First-principles data

According to r2SCAN+rVV10, a cubic ZrIr3(100)/fcc Ni(100) junction has a work of separation per unit area of 4.99 J m-2, a shortest nearest-neighbour distance across the interface of 2.42 angstrom and a contact potential across the interface of -0.03 eV. At the r2SCAN+rVV10 level, a rhombohedral CrCl3(0001)/antifluorite Na2O(111) junction shows a work of separation per unit area of 0.35 J m-2, a shortest nearest-neighbour distance across the interface of 2.80 angstrom and a dipole-induced potential shift at the interface of 1.99 eV. At the r2SCAN+rVV10 level, Pm-3m TbHg(110) on P21/c ZnAs2(100) shows a shortest nearest-neighbour distance across the interface of 2.61 angstrom and a dipole-induced potential shift at the interface of -0.31 eV. According to r2SCAN+rVV10, a L10 NbIr(101)/rhombohedral CaMgC2O6(10-11) junction has a shortest nearest-neighbour distance across the interface of 2.30 angstrom and a dipole-induced potential shift at the interface of 1.57 eV. At the r2SCAN+rVV10 level, the 2D heterostructure MgAl2Se4/MoTe2 shows an areal binding energy of 13.98 meV/Å^2, an interlayer separation of 3.802 angstrom and an interface dipole (ID) of -0.064 eV. At the r2SCAN+rVV10 level, the anti-CdI2-type Nb2C(01−11)/Ir(001) interface shows an interface spacing of 2.04 angstrom. At the r2SCAN+rVV10 level, a hexagonal CuAlO2(10-10)/cubic Ge(100) junction shows a work of separation per unit area of 0.68 J m-2, a shortest nearest-neighbour distance across the interface of 2.02 angstrom and a dipole-induced potential shift at the interface of -0.31 eV. At the r2SCAN+rVV10 with HSE06 band edges level, the cubic LiZn(111)/monoclinic Bi2O3(010) interface (remark: this method failed a lab check: a barrier's change between two metals on one substrate) shows a p-type barrier height of 1.71 eV.